Simulation summary

| formula | case | functional | remark | smallest Co-Al spacing around the Co solute [Å] | Bader charge on the Co solute atom [e] | m$_{Hirshfeld}$ of the Co solute [Bohr magnetons] | cobalt solute atomic volume from Voronoi analysis [Å^3] |
|---|---|---|---|---|---|---|---|
| Co substituting for Sc at the coincidence interface of Al3Sc(111) with two sheets of graphene | most stable site, one solute atom per 0.87 nm², matched at 3:16 surface cells, rotated by 30°, graphene strained by 1.8% and 1.8% | r2SCAN+rVV10 | an idealized interface, with no sites tried inside the graphene | 2.48 | -1.39 | 1.32 | 18.4 |